Computed values

Zr8O2N3 [C2/m, monoclinic] | r²SCAN | shear modulus of elasticity: 109 GPa | elastic modulus: 274 GPa
zinc beryllium telluride ZnBeTe2 [P-4m2, tetragonal] | r²SCAN | largest eigenvalue of κ_lat (r2SCAN, phonon BTE, T = 300 K): 21.24 W/mK